Computed values

Q: What does MS0 give for HfTe (space group P4/nmm, no. 129)?
A: The electronic DOS in a window of about ±0.2 eV centered on the Fermi energy is 0.596 states/eV per atom and the mean Fermi speed is 3.365 10⁵ m/s.

Q: What does HSE06 hybrid DFT give for a (110) slab of Sc4PdGa3 (space group P4/mmm, no. 123) (d_slab = 7.0 Å)?
A: The electronic DOS in a window of about ±0.2 eV centered on the Fermi energy is 0.715 states/eV per atom.

Task: estimate the HSE12s result for a (100) slab of Ti2TaNi2Al5 (space group P4/mbm, no. 127) (d_slab = 8.6 Å).
Answer: electronic DOS in a window of about ±0.2 eV centered on the Fermi energy 0.283 states/eV per atom

Task: estimate the DFT-LDA result for ZrTi2C3 (space group I4/mmm).
Answer: electronic DOS in a window of about ±0.2 eV centered on the Fermi energy 0.144 states/eV per atom